[DFT (r2SCAN)] interstitial H in amorphous InGaZnO4 of low density (5.53 g/cm³), charge +1, as a hydroxyl whose O is bonded to Ga at 1.94 Å, Zn at 2.08 Å, Zn at 2.11 Å, with the next O 1.96 Å from H (remark: a learned potential made the glass; this method's wavenumbers just missed their lab check): harmonic O–H stretch wavenumber = 3350 cm^-1, O–H bond length = 0.986 angstrom, Bader charge of H = 0.62 e